First-principles data

| crystal | space group | method | DOS at the Fermi level (SOC included) [per eV per atom] | binding energy per atom relative to free atoms (SOC included) [eV per atom] |
|---|---|---|---|---|
| orthorhombic Pt3RhFe | Cmcm | r2SCAN meta-GGA | 0.73 | 5.28 |